(Al, Li)-codoped rock-salt MgO (1 Al and 1 Li replacing Mg, 16 formula units), lowest arrangement found, stress-free, space group I4/mmm, pseudocubic axes a ≤ b ≤ c by PBEsol on r²SCAN+rVV10 geometries (remark: not checked against measurements) -> mean Born effective charge of Mg along a 1.96 e, mean Born effective charge of Mg along b 1.96 e, mean Born effective charge of Mg along c 1.96 e, mean Born effective charge of Li along a 1.09 e, mean Born effective charge of Li along b 1.09 e, mean Born effective charge of Li along c 1.11 e